First-principles data

formula	case	method	remark	result
V_O + Cl near the interface of a-HfO2 on a-InGaZnO4	distance from interface 1 into the amorphous HfO2: 5.7 Å	r2SCAN	one site in one model; a lower structure may be missing; includes a wider rearrangement of the stack; not checked against measurements	passivation reaction energy referenced to Cl2 molecules, with the Fermi level at mid-gap of amorphous InGaZnO4 (negative = exothermic) -0.09 eV; reaction energy of passivation by HCl with release of 1/2 H2, Fermi level at midgap of amorphous InGaZnO4 (negative = exothermic) 0.88 eV
a Si dangling bond (backed by three O) with added Cl near the interface of SiO2 on Si(001) (model 2)	2.6 Å into the amorphous SiO2 from interface 1	r2SCAN	one site in one model; the site was built around H, so may be tight; a lower structure may be missing; not checked against measurements	energy of the passivation reaction with respect to free Cl2 molecules, for a Fermi level at the center of the Si bandgap (negative values exothermic) -3.32 eV; reaction energy ΔE of defect + HCl → passivated defect + 1/2 H2 (Fermi level at Si midgap, negative when exothermic) -2.35 eV
Cl-decorated •Si≡Si_3 center in the near-interface region of an Al2O3/Si(001) stack	depth 0.6 Å in the Si, lower (001) face against Al2O3, interface 2	HSE06	one site in one model; the site was built around H, so may be tight; a lower structure may be missing; not checked against measurements	energy of the passivation reaction with respect to free Cl2 molecules, for a Fermi level at the center of the Si bandgap (negative values exothermic) -2.73 eV; reaction energy ΔE of defect + HCl → passivated defect + 1/2 H2 (Fermi level at Si midgap, negative when exothermic) -1.75 eV
SiO2 on biaxially strained Si0.75Ge0.25(001) (in-plane lattice constant of Si)	Si dangling bond (backed by two Si and one Ge, a model of the Pb1 centre) with added Cl near the interface, 1.0 Å from interface 1 on the Si0.75Ge0.25 side	HSE06	one site in one model; the site was built around H, so may be tight; a lower structure may be missing; its depth differs with its charge; not checked against measurements	reaction energy ΔE of passivation by atom exchange with Cl2 molecules, for a Fermi level in the middle of the Si0.75Ge0.25 band gap (ΔE < 0 if exothermic) -1.75 eV; reaction energy for defect + HCl → passivated defect + 1/2 H2 (negative if exothermic), Fermi level at midgap of Si0.75Ge0.25 -0.77 eV
Ga dangling bond (backed by three N) after Cl addition, near the interface of SiO2 on the polar faces of Al0.25Ga0.75N	in the Al0.25Ga0.75N layer, 0.5 Å from its metal-polar (0001) boundary with SiO2 (interface 1)	HISS	one site in one model; the site was built around H, so may be tight; a lower structure may be missing; the passivant also bonds to other atoms; not checked against measurements	reaction energy ΔE of passivation by atom exchange with Cl2 molecules, for a Fermi level in the middle of the Al0.25Ga0.75N band gap (ΔE < 0 if exothermic) -2.05 eV; reaction energy for defect + HCl → passivated defect + 1/2 H2 (negative if exothermic), Fermi level at midgap of Al0.25Ga0.75N -1.03 eV